Simulation summary

AlGeSe (R-3m, #166)
functional: r2SCAN+rVV10
elastic shear modulus: 23 GPa
Young's modulus (Y): 57 GPa

Sc4O4SeS2 (Pc)
functional: r2SCAN meta-GGA
largest eigenvalue of κ_lat (r2SCAN, phonon BTE, T = 300 K): 7.23 W/(m K)

Ca2PdGe3 (P6/mmm, #191)
functional: phonons alone in PBEsol, at 300 K
electron MFP at 300 K: 10.3 nm

Nb3Ge2 (P4/mbm, #127)
functional: r2SCAN meta-GGA
phonon-limited resistivity at 300 K along the most conductive direction (r2SCAN, with any spin-orbit correction): 50.95 μΩ·cm

La3BeCrS7 (P63, #173)
functional: r2SCAN meta-GGA
calculated Eg: 1.5 eV

MnSiO3 (C2/c, #15)
functional: HSE06 with independent particles
Abbe value based on the HSE06 electronic structure: 58.8
HSE06 high-frequency dielectric constant in the independent-particle approximation: 2.86
optical absorption coefficient at 193 nm (HSE06 bands): 5.62 per μm

VCo2Ni (R-3m, #166)
functional: DFT (PBEsol)
elastic shear modulus: 136 GPa
Young's modulus (Y): 344 GPa

Tb5GeTe4 (C2/m)
functional: r2SCAN+rVV10
mass per unit volume: 8.04 g/cm^3
energy relative to competing phases: 2 meV/atom
DOS at the Fermi level: 0.36 per eV per atom